formula; system; functional; remark; mean electronic polarisability at zero frequency [Å^3]
gaseous GeH3(NCO); name: (isocyanato)germane; ωB97M-V without VV10//ωB97X-D3(BJ); not checked against measurements; 7.74
gaseous CoCl2; name: cobalt dichloride; ωB97M-V without VV10//ωB97X-D3(BJ); not checked against measurements; 8.24